Simulation summary

With DFT (r2SCAN), we obtain for the (111) facet of tantalum vanadium silicide Ta2V3Si3 in No. 108 an E_surf of 2.83 J m⁻².
Calculations on the (100) surface of Ba2BiGa11O20 in Cm with DFT (r2SCAN) yield an E_surf of 1.20 J m⁻².
With r2SCAN+rVV10, we obtain for the (0001) facet of CrGeTe3 in No. 148 an E_surf of 0.15 J m⁻².
With DFT (r2SCAN), we obtain for the (102) facet of zirconium beryllium tin arsenide ZrBe8Sn7As16 in No. 82 (remark: may be polar) an E_surf of 0.87 J m⁻².
With r2SCAN+rVV10, we obtain for the (10-11) surface of Pd2BiPo in P-6m2 an E_surf of 0.86 J m⁻².
Calculations on the (111) facet of AlI6Sb in No. 12 with r2SCAN+rVV10 yield an E_surf of 0.14 J m⁻².
With r2SCAN+rVV10, we obtain for the (001) surface of Na2CdSnSe4 in I-42m (remark: may be polar) an E_surf of 0.95 J m⁻².
Calculations on the (11-2) facet of calcium bismuth oxide CaBiO3 in No. 14 with r2SCAN+rVV10 yield an E_surf of 1.00 J m⁻².
With r2SCAN+U+rVV10, we obtain for the (012) facet of barium vanadium oxide Ba2VO4 in No. 14 an E_surf of 0.84 J m⁻².
With DFT (r2SCAN), we obtain for the (011) facet of MnP-type GeRh an E_surf of 1.34 J m⁻².
Calculations on the (100) facet of tin sulfide Sn5S6 in No. 12 with r2SCAN+rVV10 yield an E_surf of 0.17 J m⁻².
With DFT (r2SCAN), we obtain for the (201) facet of strontium lanthanum zirconium oxide Sr8LaZr7O24 in No. 2 an E_surf of 1.11 J m⁻².
Calculations on the (110) facet of platinum nickel germanide Pt2NiGe in No. 69 (spin-paired calculation) with DFT (r2SCAN) yield an E_surf of 1.66 J m⁻².
With r2SCAN+rVV10, we obtain for the (211) facet of Cs3FTe in No. 221 an E_surf of 0.34 J m⁻².
With DFT (r2SCAN), we obtain for the (331) facet of YMgCu4 intermetallic in No. 216 an E_surf of 1.50 J m⁻².
Calculations on the (101) facet of silver bismuth oxide Ag4Bi2O5 in No. 52 with DFT (r2SCAN) yield an E_surf of 0.32 J m⁻².